DFT results

Crystal, Symmetry, Theory, Result
cubic Hf3Sn, Pm-3m, GGA-PBEsol, density of states within about 0.2 eV of the Fermi level 0.956 states/eV per atom; mean Fermi velocity 3.132 10⁵ m/s
monoclinic Pd3Si4, C2/m, SOGGA11, density of states within about 0.2 eV of the Fermi level 0.342 states/eV per atom